Task: estimate the r2SCAN+rVV10 result for a metal-ferroelectric-metal stack of (001)-oriented P4mm KNbO3 and Pt(001) electrodes at zero bias (16 cation planes thick, ending in NbO2 below and KO above, fcc Pt strained to fit the film, abrupt single-domain model, polarized toward the top interface, reached by spontaneous reversal from the opposite polarity, at the interface that the polarization points away from) (remark: not checked against measurements).
Answer: areal density of contacts from the film's O to the electrode's Pt 12.7 per nm², shortest length of contacts from the film's O to the electrode's Pt 2.18 Å, mean length of contacts from the film's O to the electrode's Pt 2.18 Å, areal density of contacts from the film's Nb to the electrode's Pt 25.4 per nm², shortest length of contacts from the film's Nb to the electrode's Pt 2.98 Å and mean length of contacts from the film's Nb to the electrode's Pt 2.98 Å

Q: What does r2SCAN+rVV10 give for FE Hf0.5Zr0.5O2(111) (Pca2_1) between (111)-oriented platinum plates with no voltage across them (thickness 8 cation planes, ordered alloy, fcc Pt electrodes strained onto the film, abrupt single-domain, P with respect to cubic fluorite, at the electrode the polarization points away from) (remark: not checked against measurements; an electrode reconstructed)?
A: The areal density of contacts from the film's O to the electrode's Pt is 6.6 per nm², the shortest length of contacts from the film's O to the electrode's Pt is 2.02 Å, the mean length of contacts from the film's O to the electrode's Pt is 2.10 Å, the areal density of contacts from the film's Hf to the electrode's Pt is 13.3 per nm², the shortest length of contacts from the film's Hf to the electrode's Pt is 3.04 Å and the mean length of contacts from the film's Hf to the electrode's Pt is 3.45 Å.